Relaxed structures from a DFT study of interstitial Cu near the interface of amorphous Al2O3 on amorphous InGaZn4O7

They can include metastable forms and reference structures, such as a clean host or a free molecule. Learned potentials proposed many of the starting structures, and made any amorphous part.

A periodic cell (Al104CuGa22In22O310Zn88, charge +1), relaxed in HSE06:
547
Lattice="11 11 0 -11 11 0 0 0 25.5228" pbc="T T T"
Zn 3.539 4.36 0.02
Al 3.625 12.336 0.04
Zn 3.571 15.377 0.047
Zn 0.565 1.342 0.17
O -2.433 7.747 0.163
Zn 0.567 12.331 0.198
O -5.514 14.826 0.153
O 5.52 14.883 0.17
O -2.411 18.77 0.197
Al -0.304 4.57 0.312
Al -0.288 15.576 0.342
Zn 2.23 6.992 0.393
Zn -0.481 7.889 0.415
Zn -5.897 8.626 0.372
Zn 5.1 8.65 0.395
Zn 2.262 17.965 0.356
Zn -0.456 18.899 0.438
Ga -4.351 11.489 0.498
Ga 6.651 11.503 0.502
O -3.982 9.722 0.559
O 7.018 9.736 0.58
In -3.421 5.819 0.668
In -3.391 16.836 0.682
O -7.788 8.839 0.765
O 3.207 8.841 0.777
O 3.002 5.596 1.399
O -4.977 7.196 1.425
O 6.024 7.209 1.426
Zn -2.382 13.296 1.408
Zn 8.622 13.309 1.408
O 3.004 16.608 1.427
O -7.068 12.869 1.66
O 3.959 12.863 1.694
O -0.559 1.558 1.807
O -0.566 12.559 1.827
O -3.229 3.991 2.06
O -0.119 4.462 2.094
O 0.884 7.59 2.079
In -3.242 8.453 2.102
In 7.753 8.452 2.124
O -4.138 12.364 2.097
O 6.878 12.369 2.103
O -3.232 14.981 2.053
O -0.121 15.477 2.123
O 0.875 18.604 2.099
In -5.287 14.196 2.25
In 5.719 14.197 2.267
Zn 4.464 6.518 2.361
Zn 4.467 17.523 2.38
Zn 1.37 5.68 2.558
O -2.314 6.596 2.55
Zn -8.623 8.903 2.597
Zn 2.364 8.909 2.618
Zn 1.369 16.704 2.569
O -2.344 17.58 2.559
Zn -0.281 10.901 2.796
Zn 10.701 10.898 2.769
O -1.459 9.363 2.939
O -9.324 10.688 3.022
O 1.68 10.693 3.035
Ga -7.944 11.97 3.025
O -1.458 20.353 2.955
Zn 0.337 2.79 3.149
Ga 3.057 11.966 3.051
Zn 0.334 13.795 3.163
O 4.877 4.878 3.297
O 4.868 15.874 3.308
Zn -0.512 7.688 3.513
Zn -0.497 18.697 3.545
In -2.06 4.828 3.636
O -7.202 7.919 3.616
O 3.8 7.911 3.605
O -4.04 9.589 3.62
O 6.964 9.589 3.639
In -2.07 15.819 3.642
O 2.18 2.445 3.791
O -6.607 11.023 3.83
O 4.41 11.014 3.831
Zn -4.699 11.649 3.849
O 2.18 13.455 3.796
Zn 6.32 11.648 3.852
O 1.963 5.455 4.431
Zn -5.704 8.944 4.431
Zn 5.282 8.952 4.425
O -5.469 13.55 4.353
O 5.553 13.541 4.356
O 1.954 16.483 4.446
In 3.451 3.853 4.625
Ga -2.363 10.015 4.584
Ga 8.648 10.011 4.599
In 3.426 14.875 4.635
O -0.789 3.402 4.675
O -0.795 14.405 4.692
Zn -5.249 5.722 4.829
O 0.925 8.38 4.835
O -0.737 11.166 4.781
O 10.277 11.169 4.768
Zn -5.239 16.719 4.827
O 0.927 19.401 4.871
O -1.035 6.307 5.019
O -1.048 17.322 5.022
Zn 2.607 7.306 5.054
Zn -9.954 10.354 5.112
Zn 2.612 18.33 5.079
Zn 1 10.326 5.2
O -3.423 5.027 5.271
O -3.335 11.434 5.345
O -3.421 16.012 5.286
O 7.677 11.424 5.36
O -4.661 7.375 5.548
O 6.354 7.372 5.547
In 0.391 4.832 5.726
Zn -6.759 11.469 5.72
Zn 4.264 11.488 5.713
In 0.377 15.854 5.734
O -2.083 8.63 5.767
O -2.075 19.641 5.801
Ga -2.885 6.866 5.894
Zn 9.417 12.544 5.929
Zn -1.593 12.559 5.931
Ga -2.873 17.866 5.905
O 4.638 4.647 6.079
O 4.635 15.646 6.08
O 5.077 9.745 6.188
O -5.911 9.752 6.185
O -8.612 11.215 6.208
O 2.405 11.251 6.178
In -4.565 14.222 6.186
In 6.443 14.232 6.173
In -0.259 7.936 6.563
In -0.248 18.969 6.598
O 1.797 3.585 6.673
O 1.794 14.612 6.666
O 3.237 7.732 6.825
Zn -4.378 10.828 6.903
Zn 6.623 10.81 6.905
O 3.235 18.748 6.853
Zn 1.508 1.662 7.036
O -5.652 12.469 7.01
O 5.375 12.469 7.009
Zn 1.515 12.686 7.013
O 8.189 13.474 7.131
Zn -5.698 8.14 7.215
Zn 5.31 8.127 7.206
O -2.831 13.452 7.161
O 0.556 6.169 7.406
O 0.731 9.489 7.439
Zn 2.775 9.603 7.394
O 0.55 17.179 7.421
Zn -8.252 9.604 7.472
O -0.31 1.468 7.6
O -0.306 12.505 7.583
O 0.745 20.432 7.583
O -2.278 6.908 7.714
O -2.288 17.904 7.734
Zn 4.679 5.129 7.966
Zn 4.674 16.131 7.965
Zn 2.32 6.795 8.217
O -4.748 15.062 8.191
O 6.245 15.053 8.184
Zn 2.31 17.825 8.25
O -4.246 9.682 8.449
Zn -1.298 2.867 8.54
Ga 1.968 3.844 8.525
O -5.413 6.775 8.526
O 5.593 6.773 8.527
O 6.763 9.685 8.46
Ga 1.955 14.867 8.519
Zn 0.016 10.848 8.595
Zn -6.766 12.211 8.582
Zn 4.23 12.207 8.561
Zn -1.309 13.875 8.56
Zn 0.029 21.841 8.663
Zn -3.703 5.635 8.824
Zn -4.011 13.397 8.825
Zn 7 13.372 8.777
Zn -3.693 16.648 8.822
Zn -0.758 5.733 8.938
O -7.171 10.326 8.941
O 3.824 10.324 8.873
O -8.456 13.127 8.891
O 2.551 13.149 8.867
Zn -0.757 16.741 8.955
O 3.11 5.135 9.109
In -2.696 8.517 9.095
In 8.318 8.53 9.115
O 3.104 16.149 9.105
O -2.213 4.475 9.325
O 0.396 4.026 9.423
O 0.393 15.033 9.44
O -2.217 15.488 9.364
O -1.521 10.138 9.659
O 9.489 10.134 9.715
O 2.35 7.744 9.839
O 5.685 12.432 9.913
O -5.331 12.45 9.945
O 2.394 18.738 9.895
Zn -5.319 10.267 10.081
Zn 5.694 10.276 10.089
O 8.557 13.049 10.078
O -2.436 13.069 10.109
O 1.142 10.994 10.211
O -0.548 7.135 10.256
O -9.834 10.985 10.274
O -0.539 18.141 10.272
O -3.478 7.102 10.384
Zn -5.489 7.3 10.386
Zn 5.522 7.297 10.384
O -3.471 18.124 10.414
In 2.821 9.645 10.613
In -8.152 9.635 10.714
Ga -2.459 11.372 10.795
Ga 8.543 11.38 10.826
In 2.116 12.732 10.932
In -8.857 12.708 10.979
Ga -2.582 3.69 11.086
Ga 1.088 7.272 11.051
Ga -2.59 14.72 11.128
Ga 1.093 18.285 11.074
Zn 3.466 5.12 11.225
O 4.726 8.869 11.193
Zn 3.454 16.148 11.213
O -6.233 8.866 11.253
Zn -0.23 9.955 11.308
Ga 5.39 13.529 11.346
O 6.608 14.928 11.345
Zn 0.397 4.408 11.379
O -3.868 10.447 11.375
O 7.149 10.414 11.399
Ga -5.618 13.502 11.419
O -4.406 14.919 11.395
Zn 0.368 15.441 11.41
Zn -0.223 20.988 11.399
O -7.323 14.202 11.477
O 3.685 14.222 11.454
Zn -2.033 6.957 11.691
O 3.487 11.365 11.703
Zn -2.017 17.992 11.714
O -1.414 4.945 11.822
O -6.062 6.165 11.942
O -7.533 11.341 11.856
O -1.434 15.991 11.876
O 4.919 6.181 11.951
O 1.189 8.834 12.009
O 1.193 19.835 12.049
O 1.696 5.79 12.064
O 0.675 13.658 12.12
O 1.692 16.793 12.077
O 0.717 2.666 12.161
O -1.228 11.377 12.155
O 9.762 11.42 12.188
O -1.68 8.668 12.581
O -1.593 19.653 12.681
Zn -4.539 5.321 12.774
Zn -4.55 16.344 12.795
O -2.536 2.659 12.898
Zn 4.667 7.918 12.918
O -2.516 13.686 12.929
Zn -6.259 7.87 12.982
Zn -3.312 9.612 13.012
Zn 7.766 9.609 13.037
Ga -0.836 12.921 13.04
Ga -0.819 1.969 13.118
O 5.614 12.694 13.102
O -5.38 12.675 13.162
Al 4.095 11.632 13.301
Al -6.891 11.582 13.451
O -3.012 6.252 13.617
Zn -0.091 8.645 13.621
O -3.042 17.284 13.671
Zn 0.043 19.628 13.709
Zn -1.367 5.27 13.763
Zn -1.351 16.389 13.835
O 2.949 7.607 13.934
O 3.029 18.576 13.895
Al 1.902 6.12 14.013
Al 2.033 17.11 14.031
Zn 1.541 2.72 14.148
O 0.138 6.747 14.144
O -4.655 8.327 14.142
O 6.21 8.328 14.131
O 3.095 12.723 14.14
Ga 7.116 13.434 14.113
Ga -3.891 13.459 14.13
Zn 1.508 13.821 14.105
Zn 4.303 14.272 14.051
O 4.192 10.1 14.196
Zn -6.703 14.288 14.23
O 2.776 15.489 14.238
O 2.721 4.501 14.29
O -7.829 12.711 14.322
O 6.201 15.082 14.339
O 0.28 17.763 14.316
O 0.17 1.276 14.444
O -0.438 3.774 14.389
O -6.762 10.031 14.366
O -0.282 14.988 14.411
O -4.814 15.115 14.361
O 0.029 12.46 14.526
O 1.087 9.817 14.642
O 7.192 10.596 14.627
O -3.805 10.653 14.625
Al 2.708 9.185 14.743
O 1.26 20.684 14.843
Al -3.395 7.331 14.983
Al -8.134 8.966 14.957
Al -3.554 18.335 15.018
Al 5.698 9.817 15.237
Al -5.21 9.763 15.28
Al 0.285 11.118 15.534
Al -10.632 11.029 15.583
O -1.854 7.836 15.816
O -3.212 12.914 15.794
O 7.78 12.858 15.771
O 1.598 5.991 15.928
Cu 4.355 7.487 15.879
Al -0.015 6.79 15.972
O 9.721 10.423 15.974
O -1.321 10.467 15.974
Al 8.113 11.146 15.988
Al -2.917 11.202 16.008
Al 5.928 15.772 16.046
O 4.417 16.698 16.036
O 1.94 17.036 16.035
O -2.177 18.882 15.967
Al -0.296 3.817 16.114
O 4.584 14.217 16.13
Al -0.156 14.835 16.118
Al -5.077 15.692 16.124
Al 0.332 17.719 16.118
Al 2.687 4.565 16.184
O -6.229 14.21 16.217
Al 3.03 15.429 16.151
O -4.432 17.396 16.212
O 1.427 3.265 16.302
O 4.229 5.597 16.256
O -4.063 6.358 16.279
O 1.555 14.273 16.273
O 3.086 8.905 16.408
O 5.323 11.166 16.535
O -1.012 5.437 16.555
O -7.812 8.45 16.601
O -5.645 11.152 16.601
O 6.159 8.846 16.702
O -4.604 8.887 16.715
O -0.774 16.483 16.68
O -3.651 4.123 16.99
O 0.362 8.226 17.025
Al -1.227 9.018 16.971
O 0.909 11.561 17.033
O -3.509 15.223 16.997
Al -1.301 19.963 16.989
O -10.07 11.554 17.079
Al 4.847 12.774 17.106
O 0.327 19.225 17.06
O -1.171 2.877 17.243
Al -6.101 12.771 17.186
O -1.124 13.975 17.244
Al 3.502 17.493 17.4
Al -2.552 5.395 17.518
Al 1.655 12.999 17.519
Al 7.956 13.53 17.518
Al -2.979 13.574 17.522
Al 1.627 2.01 17.573
Al -2.274 16.313 17.642
Al 1.974 8.675 17.732
O 7.708 10.898 17.719
Al 6.456 7.395 17.84
Al -4.584 7.473 17.835
O -3.252 10.987 17.755
Al 1.927 19.674 17.84
Al 3.667 6.1 17.906
O 3.305 12.506 17.944
O 3.117 15.718 17.942
Al -4.897 10.238 18.003
Al 6.034 10.19 17.968
O -7.691 12.548 17.972
O 2.943 4.535 18.051
O 6.165 13.295 18.213
O -4.747 13.358 18.252
O -5.993 6.589 18.451
O 5.204 6.349 18.637
O -3.246 6.609 18.623
O 2.556 7.243 18.58
O -3.141 17.553 18.55
O 2.393 18.192 18.614
O -1.493 9.409 18.674
O -1.496 20.421 18.698
O 2.197 10.009 18.839
O -8.772 10.041 18.859
O 1.13 13.922 18.922
O 1.064 2.869 19.01
O -2.135 12.876 19.047
Al -0.843 3.057 19.097
O -1.881 4.555 19.067
O 5.991 8.741 19.087
O -5.014 8.829 19.099
O 8.773 12.851 19.057
Al -0.733 14.044 19.119
Al -2.031 11.12 19.243
Al 8.923 11.1 19.237
Al 3.322 11.303 19.242
O -1.748 15.55 19.191
O 5.079 11.059 19.32
O -5.885 11.157 19.338
Al -7.654 11.338 19.268
Al 2.536 15.178 19.489
Al 2.471 4.046 19.693
Al 5.735 14.074 19.718
Al -5.166 14.057 19.783
O -4.559 4.666 20.043
O 1.135 5.332 20.046
Al -5.808 5.912 20.073
O 0.752 8.377 20.14
Al -0.977 8.461 20.056
O 3.946 14.087 20.107
O 1.151 16.27 20.075
Al -0.982 19.505 20.097
Al -2.824 5.607 20.156
O -6.973 14.058 20.177
O -4.435 15.624 20.2
Al -2.757 16.601 20.208
O 0.741 19.411 20.167
Al 5.301 5.835 20.315
Al 2.023 6.987 20.32
O -0.314 11.228 20.266
O 10.678 11.255 20.279
Al 2.034 17.946 20.333
Al 1.184 10.124 20.414
Al -9.814 10.15 20.439
O -1.609 6.939 20.472
O -1.67 18.007 20.501
O 3.608 5.541 20.645
Al -5.953 8.607 20.58
Al 5.076 8.604 20.598
O -3.213 10.789 20.557
O 7.757 10.783 20.567
O 3.575 16.56 20.633
O -8.53 11.408 20.804
O 2.457 11.391 20.787
O -0.543 3.07 20.945
Al -4.862 11.295 20.874
Al 6.103 11.316 20.852
O -7.677 8.306 20.973
O 3.346 8.294 20.976
O -0.421 13.989 20.953
O 5.9 13.035 21.136
O -5.133 7.129 21.187
O -4.997 13.021 21.198
O 5.913 7.153 21.283
Al 0.472 4.439 21.392
Al 0.598 15.335 21.433
Al -0.267 1.459 21.648
O -1.471 9.152 21.626
O -5.686 9.951 21.661
O 5.316 9.961 21.67
Al -0.23 12.393 21.682
O -1.472 20.186 21.674
Al 4.256 13.615 21.848
O 2.114 3.805 21.925
Al -6.612 13.567 21.891
O -2.656 5.547 22.02
O 2.213 14.736 22.05
O 1.846 6.641 22.127
O -2.59 16.547 22.071
O 1.847 17.617 22.137
Al -1.96 7.287 22.183
Al -2.566 10.46 22.225
Al 8.421 10.493 22.241
Al -1.961 18.296 22.231
O -10.032 10.066 22.377
O 0.953 10.056 22.351
Al 3.262 5.319 22.499
O -1.75 12.108 22.523
O 9.238 12.136 22.524
Al 3.297 16.316 22.508
Al -8.639 11.309 22.587
Al 2.362 11.298 22.578
Al -8.009 8.045 22.743
Al 2.996 8.045 22.753
O -7.005 12.11 22.782
O 3.971 12.126 22.769
O -6.27 15.063 22.816
O 4.725 15.063 22.815
O 1.08 1.629 22.882
O 1.086 12.593 22.942
O -0.252 4.845 22.956
O -3.357 7.928 22.997
O -4.138 11.277 23.002
O 6.849 11.311 23.006
O -0.188 15.786 22.971
Al -5.008 7.194 23.079
O 7.656 7.916 23.076
O -6.772 6.805 23.155
O 4.22 6.791 23.17
Al 5.988 7.218 23.163
Al -2.076 4.595 23.347
O -0.553 7.485 23.272
O -0.539 18.486 23.285
Al -0.362 9.289 23.374
Al -5.914 10.522 23.391
Al 5.08 10.557 23.389
O -3.43 14.364 23.416
O 7.548 14.374 23.4
Al -2.015 15.56 23.367
Al -0.367 20.304 23.381
O -7.722 9.82 23.475
O 3.264 9.827 23.478
Al -3.09 12.635 23.544
Al 7.902 12.659 23.549
Al 0.827 6.351 23.65
Al 1.629 3.254 23.705
Al 0.839 17.342 23.657
Al 1.66 14.252 23.774
O -2.008 9.923 23.885
O 8.987 9.957 23.908
O 2.257 5.047 24.036
Al -4.946 15.2 24.027
Al 6.04 15.207 24.008
O -5.233 8.84 24.089
O 5.753 8.861 24.107
O 2.294 16.077 24.087
O -4.444 5.863 24.212
O 1.955 7.846 24.219
O 1.956 18.853 24.213
O -4.462 16.859 24.263
Al -3.288 8.879 24.543
Al 7.731 8.903 24.582
O -7.992 13.719 24.694
O 3.03 13.723 24.758
O 0.388 3.154 25.05
Al -8.866 9.559 24.986
Al 2.132 9.561 25
O -1.926 4.733 25.126
O 0.316 9.517 25.078
O -5.945 11.391 25.078
O 5.053 11.4 25.086
O 0.41 14.154 25.101
O -1.903 15.733 25.139
O 0.318 20.523 25.088
O -2.973 12.455 25.267
O 8.02 12.477 25.27
O 0.358 6.138 25.411
O -8.821 11.319 25.445
O 0.366 17.142 25.425
O 2.182 11.309 25.496
Al -7.375 12.346 25.519
